Simulation summary

| formula | symmetry | functional | remark | highest optical phonon frequency at Γ [cm^-1] |
|---|---|---|---|---|
| LaZnGaAl₂ | #44 | GGA-PBEsol | without LO-TO splitting | 347 |